Calculated properties

Crystal	Space group	Theory	Result
Cr₆BC₃	#38	r2SCAN	Cr 3d PDOS per atom integrated over occupied states 5.1; centre of gravity of the occupied Cr 3d states with respect to the Fermi energy -2.87 eV; B 2p PDOS per atom integrated over occupied states 2.6; centre of gravity of the occupied B 2p states with respect to the Fermi energy -3.93 eV; C 2p PDOS per atom integrated over occupied states 3.3; centre of gravity of the occupied C 2p states with respect to the Fermi energy -5.03 eV
BaCoGa₂	#63	r2SCAN	Ga 4p PDOS per atom integrated over occupied states 2.6; centre of gravity of the occupied Ga 4p states with respect to the Fermi energy -2.69 eV